First-principles data

- BaTeSe2 (P4mm), rubidium substitutional on barium, 1-in-8 replacement: GGA-PBEsol electronic DOS in a window of about ±0.4 eV centered on the Fermi energy 0.269 states/eV per atom
- W2Mo5 (I4/mmm): r²SCAN electronic DOS in a window of about ±0.4 eV centered on the Fermi energy 0.542 states/eV per atom
- PdNiGe (P4/nmm), cadmium substitutional on germanium, 1-in-8 replacement: GGA-PBEsol electronic DOS in a window of about ±0.4 eV centered on the Fermi energy 0.279 states/eV per atom
- D019 WIr3: vdW-DF-cx electronic DOS in a window of about ±0.4 eV centered on the Fermi energy 0.563 states/eV per atom
- Ir21Al2Cd (Immm): r²SCAN electronic DOS in a window of about ±0.4 eV centered on the Fermi energy 0.775 states/eV per atom, energy relative to the composition-weighted average of Ir7Cd and Ir7Al in their Fm-3m forms -12.82 meV atom⁻¹
- YSc5C2 (C2/m): HSEsol electronic DOS in a window of about ±0.4 eV centered on the Fermi energy 0.742 states/eV per atom, energy relative to the composition-weighted average of Y3C and Sc3C in their Immm forms 20.93 meV atom⁻¹
- Ni2Ag2Cu2Al9 (P3m1): optPBE-vdW electronic DOS in a window of about ±0.4 eV centered on the Fermi energy 0.239 states/eV per atom
- spinel cobalt orthogermanate, neutral cobalt antisite on the germanium site, 28-atom supercell: GGA-PBEsol electronic DOS in a window of about ±0.4 eV centered on the Fermi energy 0.753 states/eV per atom, spin polarisation of the electronic states near the Fermi level -71.93 %, total magnetization of the cell 28.54 μB, highest spin magnetic moment among all atomic sites 2.505 μB
- InB5N4As2 (Cm), neutral B vacancy (site 3 of 5), 36-atom cell: GGA-PBEsol electronic DOS in a window of about ±0.4 eV centered on the Fermi energy 0.059 states/eV per atom
- InGaAs2 (Amm2): DFT-LDA electronic DOS in a window of about ±0.4 eV centered on the Fermi energy 0.348 states/eV per atom
- Ba2ZnGa3Al4 (P-4m2), neutral aluminum antisite on the gallium site (4-fold site), 30-atom supercell: GGA-PBEsol electronic DOS in a window of about ±0.4 eV centered on the Fermi energy 0.296 states/eV per atom
- Hf4Ni3Au (Pm): HSE12s electronic DOS in a window of about ±0.4 eV centered on the Fermi energy 0.529 states/eV per atom
- Ti2AlN MAX phase, silicon substitutional on aluminum, doped with 12.5% silicon: OFR2 electronic DOS in a window of about ±0.4 eV centered on the Fermi energy 0.433 states/eV per atom
- LaIr2SnGe (P4/nmm), aluminum substitutional on germanium, 1-in-8 replacement: HSE electronic DOS in a window of about ±0.4 eV centered on the Fermi energy 0.460 states/eV per atom
- hexagonal dipalladium silicide: rev-vdW-DF2 electronic DOS in a window of about ±0.4 eV centered on the Fermi energy 0.224 states/eV per atom
- BaCaMg (I4mm), zinc substitutional on magnesium, 1-in-9 replacement: N12-SX electronic DOS in a window of about ±0.4 eV centered on the Fermi energy 0.876 states/eV per atom